Relaxed structures from a DFT study of interstitial Na at the perfect screw dislocation in ZnTe (F-43m)

They can include metastable forms and reference structures, such as a clean host or a free molecule. Learned potentials proposed many of the starting structures, and made any amorphous part.

The defect in the dipole's cell (NaTe288Zn288, charge +2, net moment 1 μB), relaxed in r2SCAN:
577
Lattice="22.9788 -21.1906 2.1604 22.2197 21.1906 -2.162 0 0 17.2967" pbc="T T T"
Zn 32.429 11.096 -0.957
Te 14.888 10.075 -0.902
Zn 29.887 7.62 -0.756
Te 29.916 10.247 -0.77
Te 17.394 13.589 -0.775
Zn 17.392 10.941 -0.742
Zn 27.393 14.606 -0.661
Te 19.925 6.556 -0.588
Te 27.417 6.686 -0.584
Te 22.41 10.126 -0.627
Zn 24.895 11.048 -0.635
Te 24.903 13.693 -0.596
Zn 19.884 14.489 -0.621
Zn 22.404 7.481 -0.548
Te 19.867 17.14 -0.496
Zn 19.943 3.912 -0.396
Zn 22.347 18.062 -0.419
Te 22.248 20.707 -0.113
Zn 17.654 0.365 0.05
Zn 25.07 0.466 0.012
Te 30.03 -0.415 0.058
Te 15.212 -0.562 0.154
Zn 22.722 -3.122 0.331
Te 6.099 3.155 0.346
Te 27.773 -3.942 0.431
Zn 30.276 -3.091 0.523
Zn 15.241 -3.174 0.57
Zn 38.715 3.864 0.62
Zn 8.551 4.099 0.638
Te 32.832 -7.492 0.839
Te 8.587 6.722 0.76
Zn 12.748 -6.653 0.993
Te 12.749 -4.026 0.99
Te 38.047 -0.612 0.99
Te 11.113 10.141 1.007
Zn 35.354 -6.698 1.119
Te 35.38 -4.038 1.086
Zn 35.71 0.473 1.142
Te 36.132 3.096 1.089
Zn 11.122 7.486 1.117
Zn 33.688 7.574 1.138
Te 33.697 10.204 1.172
Zn 13.631 10.966 1.227
Te 10.22 -7.457 1.284
Zn 37.897 -3.194 1.326
Te 13.678 2.938 1.402
Te 16.155 6.52 1.426
Te 31.166 6.76 1.385
Te 18.653 10.068 1.435
Zn 28.651 11.114 1.412
Zn 16.134 14.479 1.36
Zn 31.084 4.152 1.457
Zn 18.648 7.418 1.544
Te 26.165 10.193 1.52
Zn 21.141 10.983 1.526
Te 21.146 13.633 1.54
Te 28.668 13.754 1.475
Zn 7.668 -3.073 1.554
Zn 16.163 3.857 1.62
Te 23.675 6.62 1.626
Zn 26.147 7.553 1.577
Zn 23.633 14.548 1.576
Te 5.158 -3.936 1.66
Te 23.613 17.197 1.721
Te 21.227 3.038 1.802
Te 28.673 3.162 1.752
Zn 23.686 3.98 1.804
Zn 40.358 0.325 1.914
Te 7.426 -0.408 1.968
Zn 2.485 0.465 2.071
Te 18.913 -0.525 2.236
Te 26.346 -0.435 2.206
Zn 13.818 0.31 2.211
Zn 21.363 0.407 2.168
Zn 28.766 0.551 2.177
Zn 9.689 0.694 2.447
Te 21.602 -18.157 2.488
Zn 24.081 -17.21 2.464
Te 24 -3.993 2.517
Zn 18.98 -3.163 2.536
Zn 4.83 4.036 2.522
Te 24.053 -14.569 2.647
Zn 26.479 -3.08 2.552
Zn 19.019 -13.767 2.739
Zn 26.542 -13.648 2.7
Zn 21.522 -10.204 2.734
Te 21.528 -7.556 2.699
Zn 24.016 -6.643 2.678
Te 16.505 -4.07 2.722
Te 40.044 2.97 2.685
Te 19.026 -11.119 2.823
Te 26.55 -11.001 2.754
Te 29.066 -7.444 2.799
Zn 16.514 -6.703 2.841
Te 31.615 -3.898 2.765
Te 9.859 3.256 2.829
Te 16.507 -14.67 2.909
Zn 29.047 -10.1 2.878
Zn 31.58 -6.583 2.957
Zn 14.006 -10.186 3.073
Te 14.009 -7.552 3.12
Zn 34.153 -3.155 3.226
Zn 11.509 -3.078 3.184
Te 36.606 -7.571 3.315
Zn 34.935 4.072 3.285
Te 12.385 6.575 3.334
Te 34.954 6.687 3.27
Te 34.492 -0.463 3.385
Te 14.887 10.075 3.421
Zn 32.429 11.095 3.369
Zn 8.958 -6.554 3.488
Te 39.1 -4.06 3.542
Te 11.647 -0.487 3.455
Zn 12.433 3.921 3.452
Zn 14.901 7.421 3.548
Te 17.395 13.59 3.533
Te 8.977 -3.903 3.646
Te 32.395 3.302 3.599
Zn 29.887 7.618 3.566
Te 29.917 10.246 3.553
Zn 17.392 10.942 3.571
Na 37.928 0.786 3.71
Te 19.925 6.555 3.728
Te 27.417 6.685 3.739
Te 22.41 10.127 3.692
Zn 24.894 11.048 3.686
Te 24.902 13.694 3.724
Zn 19.882 14.498 3.697
Zn 27.393 14.605 3.66
Zn 41.581 -3.175 3.83
Zn 32.278 0.75 3.817
Te 17.471 2.987 3.846
Zn 22.403 7.481 3.773
Te 19.867 17.149 3.82
Zn 3.877 -3.075 3.856
Zn 19.943 3.911 3.924
Zn 27.399 4.054 3.897
Zn 22.349 18.066 3.901
Te 24.956 3.097 3.989
Te 41.478 -0.524 4.151
Te 3.735 -0.431 4.191
Zn 43.955 0.407 4.23
Zn 6.17 0.541 4.182
Te 22.238 20.71 4.196
Zn 25.069 0.465 4.325
Te 22.625 -0.482 4.358
Te 30.068 -0.41 4.385
Zn 17.654 0.364 4.372
Te 15.212 -0.563 4.478
Te 25.339 -18.093 4.601
Zn 20.354 -17.275 4.705
Te 20.248 -4.04 4.71
Zn 22.722 -3.122 4.653
Te 6.095 3.153 4.67
Zn 22.787 -13.71 4.822
Te 27.776 -3.939 4.755
Te 20.288 -14.634 4.876
Te 27.802 -14.516 4.864
Te 22.788 -11.063 4.891
Zn 25.281 -10.149 4.907
Te 25.29 -7.498 4.854
Zn 20.266 -6.683 4.859
Zn 27.783 -6.6 4.932
Zn 15.242 -3.175 4.894
Zn 30.279 -3.089 4.85
Zn 17.777 -10.223 5.002
Te 17.776 -7.584 4.991
Zn 38.761 3.929 4.985
Zn 8.548 4.096 4.962
Zn 15.265 -13.721 5.106
Zn 30.291 -13.616 5.058
Te 30.305 -10.974 5.065
Te 8.584 6.718 5.084
Te 15.268 -11.085 5.202
Te 32.827 -7.497 5.168
Zn 32.824 -10.159 5.288
Zn 12.748 -6.653 5.318
Te 12.749 -4.027 5.314
Te 11.11 10.134 5.332
Te 35.37 -4.049 5.428
Te 36.151 3.088 5.409
Zn 11.119 7.48 5.442
Zn 35.348 -6.706 5.454
Zn 33.686 7.575 5.466
Te 33.697 10.204 5.499
Te 10.22 -7.457 5.609
Zn 13.629 10.954 5.554
Zn 37.891 -3.209 5.708
Zn 35.644 0.467 5.669
Te 13.677 2.936 5.725
Te 16.154 6.517 5.748
Te 31.164 6.761 5.708
Te 18.656 10.059 5.747
Zn 28.649 11.114 5.735
Zn 16.157 14.415 5.701
Zn 31.079 4.155 5.782
Te 26.163 10.193 5.842
Zn 21.141 10.981 5.845
Te 28.667 13.754 5.797
Zn 7.669 -3.075 5.875
Zn 16.162 3.854 5.943
Te 23.674 6.619 5.948
Zn 18.65 7.411 5.862
Zn 26.146 7.552 5.9
Te 21.148 13.631 5.855
Zn 23.635 14.548 5.895
Te 5.158 -3.936 5.979
Te 23.618 17.197 6.038
Te 21.226 3.038 6.123
Te 28.669 3.163 6.074
Zn 23.685 3.979 6.126
Te 7.427 -0.409 6.285
Te 37.871 -0.697 6.391
Zn 40.26 0.362 6.41
Zn 2.477 0.466 6.384
Te 26.334 -0.437 6.519
Zn 13.817 0.308 6.535
Zn 21.363 0.407 6.489
Zn 28.751 0.551 6.483
Te 18.913 -0.525 6.559
Te 21.594 -18.157 6.83
Zn 24.077 -17.215 6.791
Te 23.997 -3.994 6.84
Zn 9.69 0.692 6.766
Zn 4.827 4.034 6.847
Zn 18.98 -3.164 6.859
Zn 26.476 -3.081 6.874
Te 24.049 -14.572 6.972
Zn 26.539 -13.652 7.025
Te 21.528 -7.553 7.023
Zn 24.016 -6.643 7.001
Te 16.505 -4.07 7.046
Te 40.041 2.971 7.029
Zn 19.034 -13.757 7.071
Te 19.029 -11.111 7.147
Te 26.547 -11.005 7.078
Zn 21.525 -10.2 7.059
Te 29.058 -7.451 7.124
Te 31.597 -3.911 7.096
Te 16.509 -14.635 7.236
Zn 29.043 -10.106 7.203
Zn 16.514 -6.704 7.165
Te 9.857 3.253 7.152
Zn 31.571 -6.594 7.285
Zn 14.006 -10.187 7.401
Te 14.009 -7.553 7.445
Zn 11.509 -3.079 7.508
Te 36.612 -7.586 7.643
Zn 34.13 -3.171 7.56
Zn 34.94 4.055 7.646
Te 34.953 6.673 7.592
Te 12.383 6.569 7.659
Te 14.888 10.061 7.745
Zn 32.427 11.097 7.695
Zn 8.958 -6.554 7.812
Te 11.646 -0.488 7.779
Te 34.341 -0.475 7.775
Zn 12.432 3.917 7.776
Te 39.145 -4.145 7.891
Te 32.383 3.315 7.928
Zn 14.9 7.411 7.873
Zn 29.884 7.62 7.89
Te 29.914 10.248 7.877
Zn 17.403 10.899 7.899
Te 17.421 13.537 7.862
Te 8.976 -3.902 7.969
Te 22.409 10.125 8.014
Zn 24.893 11.047 8.009
Te 24.902 13.694 8.046
Zn 19.896 14.479 8.023
Zn 27.393 14.606 7.983
Te 19.924 6.554 8.052
Te 27.415 6.686 8.063
Zn 22.402 7.48 8.096
Te 19.894 17.128 8.146
Zn 41.6 -3.193 8.167
Zn 3.882 -3.075 8.177
Zn 32.163 0.777 8.187
Te 17.471 2.986 8.17
Zn 19.943 3.91 8.248
Zn 27.395 4.054 8.223
Zn 22.366 18.062 8.225
Te 24.953 3.097 8.313
Te 41.546 -0.543 8.504
Te 3.74 -0.43 8.502
Zn 6.175 0.541 8.499
Te 22.281 20.706 8.518
Zn 43.995 0.408 8.564
Zn 25.066 0.465 8.645
Te 22.622 -0.482 8.681
Te 29.986 -0.423 8.717
Zn 17.655 0.363 8.696
Te 15.212 -0.564 8.802
Te 25.337 -18.094 8.928
Zn 20.316 -17.272 9.038
Te 20.246 -4.04 9.034
Zn 22.72 -3.122 8.977
Te 6.095 3.152 8.993
Zn 22.787 -13.709 9.149
Te 27.762 -3.946 9.081
Te 20.291 -14.63 9.207
Te 27.8 -14.518 9.188
Te 22.787 -11.063 9.216
Zn 25.28 -10.151 9.232
Te 25.284 -7.501 9.179
Zn 20.265 -6.683 9.184
Zn 15.241 -3.176 9.218
Zn 30.264 -3.097 9.18
Zn 17.777 -10.224 9.33
Te 17.775 -7.585 9.316
Zn 27.776 -6.605 9.258
Zn 38.746 3.861 9.29
Zn 8.548 4.094 9.285
Zn 30.29 -13.618 9.383
Te 30.303 -10.977 9.389
Te 8.583 6.717 9.408
Zn 15.266 -13.724 9.459
Te 15.267 -11.088 9.531
Te 32.827 -7.502 9.491
Zn 32.823 -10.163 9.613
Zn 12.747 -6.653 9.643
Te 12.748 -4.027 9.639
Te 35.378 -4.057 9.75
Te 36.17 3.068 9.734
Te 11.108 10.129 9.656
Zn 35.35 -6.713 9.776
Zn 11.118 7.476 9.766
Zn 33.687 7.572 9.79
Te 33.697 10.203 9.821
Te 10.218 -7.455 9.934
Zn 35.755 0.461 9.863
Zn 13.628 10.944 9.876
Zn 37.921 -3.29 10.04
Te 13.678 2.935 10.05
Te 31.16 6.77 10.034
Zn 16.171 14.359 10.014
Zn 31.071 4.166 10.115
Te 16.155 6.513 10.075
Te 18.66 10.047 10.085
Zn 28.647 11.115 10.06
Te 28.665 13.756 10.123
Zn 7.671 -3.073 10.198
Zn 18.652 7.402 10.192
Zn 26.145 7.553 10.225
Te 26.161 10.194 10.167
Zn 21.144 10.972 10.172
Te 21.157 13.62 10.184
Zn 23.64 14.544 10.222
Te 5.16 -3.935 10.302
Zn 16.163 3.852 10.269
Te 23.672 6.62 10.273
Te 21.224 3.039 10.449
Te 28.663 3.165 10.401
Te 23.628 17.193 10.366
Zn 23.684 3.979 10.452
Te 37.954 -0.728 10.592
Te 7.432 -0.408 10.604
Zn 40.334 0.364 10.717
Zn 2.508 0.47 10.706
Zn 21.363 0.408 10.814
Zn 28.72 0.554 10.825
Te 18.913 -0.525 10.883
Te 26.311 -0.439 10.852
Zn 13.819 0.307 10.86
Zn 24.073 -17.214 11.119
Zn 9.695 0.694 11.086
Te 21.595 -18.154 11.151
Te 23.992 -3.996 11.166
Zn 18.979 -3.163 11.184
Zn 26.469 -3.083 11.201
Zn 4.83 4.036 11.172
Te 24.05 -14.571 11.298
Te 21.525 -7.556 11.348
Zn 24.012 -6.645 11.327
Zn 19.022 -13.764 11.399
Zn 26.539 -13.652 11.35
Te 26.547 -11.005 11.403
Zn 21.522 -10.204 11.384
Te 29.058 -7.451 11.447
Te 16.504 -4.071 11.371
Te 31.599 -3.911 11.414
Te 40.041 2.958 11.357
Te 19.026 -11.116 11.474
Zn 29.043 -10.106 11.527
Zn 16.514 -6.704 11.49
Te 9.86 3.254 11.475
Te 16.512 -14.672 11.565
Zn 31.57 -6.592 11.605
Zn 14.005 -10.187 11.728
Te 14.009 -7.553 11.77
Zn 11.508 -3.079 11.833
Zn 34.13 -3.144 11.869
Zn 34.953 4.048 11.931
Te 34.953 6.671 11.912
Te 36.613 -7.599 11.964
Te 34.341 -0.456 11.996
Te 12.384 6.57 11.983
Zn 32.427 11.097 12.017
Zn 8.955 -6.552 12.137
Te 11.647 -0.488 12.104
Zn 12.434 3.917 12.1
Te 14.888 10.062 12.072
Te 39.178 -4.213 12.199
Te 32.387 3.318 12.246
Zn 14.901 7.412 12.198
Zn 29.883 7.623 12.217
Te 29.913 10.25 12.202
Zn 17.403 10.898 12.233
Te 17.422 13.536 12.199
Te 8.974 -3.9 12.295
Te 22.409 10.125 12.345
Zn 24.893 11.047 12.336
Zn 19.9 14.47 12.347
Zn 27.392 14.606 12.311
Zn 32.166 0.775 12.446
Te 19.925 6.554 12.384
Te 27.414 6.688 12.388
Zn 22.403 7.479 12.424
Te 24.902 13.694 12.376
Zn 41.616 -3.201 12.476
Zn 3.889 -3.075 12.503
Te 17.471 2.986 12.496
Zn 27.394 4.057 12.55
Te 19.9 17.117 12.465
Te 24.952 3.098 12.639
Zn 19.944 3.91 12.577
Zn 22.371 18.057 12.55
Te 41.606 -0.557 12.814
Te 3.76 -0.429 12.827
Zn 6.191 0.544 12.823
Te 22.311 20.703 12.836
Zn 44.038 0.407 12.877
Te 22.617 -0.483 13.01
Te 29.996 -0.419 13.036
Zn 17.656 0.364 13.022
Zn 25.059 0.466 12.981
Te 15.214 -0.563 13.127
Te 25.342 -18.092 13.252
Zn 22.719 -3.123 13.304
Te 6.101 3.155 13.317
Zn 20.311 -17.281 13.362
Te 20.245 -4.041 13.36
Te 27.764 -3.945 13.404
Te 20.29 -14.635 13.531
Te 27.802 -14.516 13.513
Zn 22.784 -13.711 13.474
Te 22.786 -11.064 13.541
Te 25.285 -7.501 13.503
Zn 20.264 -6.684 13.509
Zn 15.241 -3.175 13.543
Zn 30.267 -3.094 13.496
Zn 25.279 -10.151 13.557
Te 17.774 -7.586 13.641
Zn 27.777 -6.604 13.581
Zn 38.731 3.852 13.607
Zn 8.552 4.098 13.609
Zn 30.291 -13.617 13.707
Te 30.303 -10.976 13.713
Zn 17.774 -10.226 13.654
Te 8.587 6.721 13.733
Zn 15.268 -13.733 13.771
Te 32.825 -7.503 13.811
Te 15.268 -11.094 13.853
Zn 32.823 -10.163 13.935
Zn 12.747 -6.653 13.967
Te 12.748 -4.026 13.963
Te 11.111 10.136 13.979
Zn 35.348 -6.715 14.09
Te 35.37 -4.061 14.055
Te 37.984 -0.689 14.105
Zn 35.67 0.473 14.134
Te 36.145 3.076 14.057
Zn 11.122 7.483 14.09
Zn 33.689 7.571 14.108
Te 33.697 10.203 14.143
Zn 13.63 10.957 14.199
Te 10.218 -7.455 14.257
Zn 37.909 -3.297 14.298
Zn 16.155 14.423 14.32
Te 13.678 2.937 14.375
Zn 31.077 4.162 14.431
Te 16.155 6.517 14.401
Te 31.163 6.768 14.357
Te 18.657 10.058 14.421
Zn 28.649 11.115 14.386
Te 28.667 13.756 14.448
Zn 7.669 -3.071 14.527
Zn 18.651 7.41 14.522
Te 26.163 10.194 14.493
Zn 21.143 10.977 14.501
Te 21.15 13.626 14.519
Te 5.158 -3.934 14.633
Zn 16.164 3.855 14.594
Te 23.674 6.62 14.6
Zn 26.146 7.553 14.551
Zn 23.635 14.545 14.552
Te 28.667 3.165 14.724
Te 23.618 17.195 14.7
Te 21.226 3.039 14.776
Zn 23.685 3.98 14.779
Te 7.427 -0.406 14.939
Zn 40.252 0.344 14.992
Zn 2.531 0.471 15.03
Zn 21.363 0.408 15.144
Zn 28.736 0.554 15.149
Te 18.914 -0.525 15.21
Te 26.324 -0.437 15.178
Zn 13.818 0.31 15.183
Zn 24.075 -17.213 15.442
Zn 9.69 0.695 15.419
Te 21.599 -18.159 15.474
Te 23.995 -3.995 15.49
Zn 18.979 -3.163 15.51
Zn 26.473 -3.082 15.526
Zn 4.836 4.04 15.495
Te 24.051 -14.571 15.622
Zn 19.018 -13.769 15.719
Zn 26.54 -13.65 15.674
Te 26.548 -11.003 15.727
Zn 21.52 -10.205 15.708
Te 21.526 -7.557 15.673
Zn 24.013 -6.645 15.651
Te 16.505 -4.07 15.696
Te 31.604 -3.908 15.734
Te 40.016 2.939 15.679
Te 19.025 -11.12 15.797
Te 29.061 -7.448 15.771
Zn 16.514 -6.704 15.814
Te 9.86 3.256 15.801
Te 16.508 -14.678 15.886
Zn 29.044 -10.103 15.851
Zn 31.574 -6.59 15.927
Zn 14.006 -10.188 16.048
Te 14.009 -7.554 16.093
Zn 34.14 -3.157 16.186
Zn 11.508 -3.077 16.157
Zn 34.942 4.064 16.237
Te 34.953 6.682 16.238
Te 36.611 -7.583 16.284
Te 34.399 -0.468 16.303
Te 12.386 6.575 16.307
Te 11.647 -0.487 16.428
Zn 12.434 3.921 16.425
Zn 8.957 -6.552 16.461
Te 39.139 -4.136 16.497
Zn 14.902 7.421 16.522
Te 8.975 -3.901 16.62
Te 32.391 3.31 16.566
Zn 32.211 0.761 16.745
Zn 41.609 -3.216 16.782
Zn 3.881 -3.074 16.832
Te 17.471 2.988 16.82
Zn 27.399 4.055 16.873
Te 24.956 3.097 16.965
Te 41.623 -0.56 17.054
Te 3.744 -0.43 17.17
Zn 44.058 0.41 17.177
Zn 6.177 0.543 17.159
Te 22.626 -0.482 17.335
Te 25.35 -18.09 17.573
Zn 20.293 -17.296 17.676
Te 20.247 -4.04 17.683
Te 27.806 -14.512 17.836
Zn 22.779 -13.715 17.795
Te 25.288 -7.5 17.827
Zn 20.265 -6.683 17.833
Te 20.284 -14.646 17.851
Te 22.785 -11.067 17.864
Zn 25.278 -10.151 17.88
Zn 27.78 -6.602 17.905
Zn 30.295 -13.612 18.031
Te 30.307 -10.97 18.037
Zn 17.775 -10.224 17.976
Te 17.776 -7.585 17.964
Zn 15.269 -13.729 18.086
Te 15.268 -11.091 18.175
Zn 32.827 -10.154 18.259
